{"compound": "MgTe", "space_group": "R3m, No. 160", "system": "+1% biaxial strain in the (0001) plane", "method": "r2SCAN0", "remark": "doubtful: the k-mesh, or the interpolation on it, may be too coarse", "computed bandgap energy [eV]": 4.1, "lab value": "unstrained MgTe (phase not stated): band gap 3.49 eV"}